Calculated properties

compound	space group	functional	DOS at the Fermi level [per eV per atom]
Ba6P2I3Br	C2/m	r2SCAN+rVV10	0.41
Co2Ni3As2	Ibam	r²SCAN	0.54
La2Pt3As	Fmmm	r²SCAN	0.28
Zr6TiZn5	Cmmm	r²SCAN	0.59
CaLaSn4	Cmcm	r²SCAN	0.51
Zr2V3Mn	R-3m	r²SCAN	0.80
Mg2Ga4Sn	P-1	r²SCAN	0.28
Sn3P4	C2/m	r²SCAN	0.27
ordered Hf0.8Ti0.2C	I4/m	r²SCAN	0.12
Ti4WC4N	R-3m	r²SCAN	0.33
MnNi7Bi2As2	I4/mmm	r²SCAN	0.50
Y6BiAs3P2	C2/m	r2SCAN+rVV10	0.10
Ra2LaPtO6	Fm-3m	r²SCAN	0.56
WMoNi14	P4/mmm	r²SCAN	0.85
Sr8In2Al	Immm	r²SCAN	0.53
Sc4Mg3Au	P4/mmm	r²SCAN	0.68
Sr2Pt3Zn4Ga	P-4m2	r²SCAN	0.41
Y4CoZn3	P4/mmm	r²SCAN	0.71
CaNiAl6	P4/mmm	r²SCAN	0.32
ScMnPdPt	Pmmm	r²SCAN	0.47
Cr2IrC	R3m	r²SCAN	0.69
Ti2VPd	P4/mmm	r²SCAN	0.84
Y5Si3H	P6_3/mcm	r²SCAN	0.47
Y2CrAuC	P4/mmm	r²SCAN	0.34
ErRhIn	P-62m	r²SCAN	0.57
Ba2ScAg3Sb4	P-4m2	r2SCAN+rVV10	0.45
HfNiPdSn	F-43m	r²SCAN	0.43
YTaN2	Pnma	r²SCAN	0.10
Au13Zn3	P4mm	r²SCAN	0.26
Zr10Sn3Bi3	P-62m	r²SCAN	0.60
Ca3LaPt2	Pmc2_1	r²SCAN	0.70
In3Ga2Sn2	C2/m	r²SCAN	0.40